Calculated properties

- cadmium stannate (Cd2SnO4) (Pbam): r²SCAN+rVV10 net moment 0.00 μB per atom
- La3SbTe2 (Immm), V_{Te}^{0} defect, Te-rich: r²SCAN+rVV10 defect formation energy 4.64 eV
- ordered Mg0.25Cd0.75S (P-4m2), (201) surface plane: DFT-r2SCAN (remark: may be polar) surface energy 0.63 J/m²
- BaAgTe2 (P4/nmm): DFT-r2SCAN shear modulus 13 GPa, Young's modulus 35 GPa
- PbIn2S4 (Pnma): DFT-r2SCAN shear modulus 28 GPa, Young's modulus 74 GPa
- ErCu2ScTe4 (P2/m): r²SCAN+rVV10 shear modulus 27 GPa, Young's modulus 68 GPa
- Be2PbSiP4 (I-4): DFT-r2SCAN net moment 0.00 μB per atom
- Na3ErBr6 (P21/c): r²SCAN+rVV10 energy of formation -1.92 eV per atom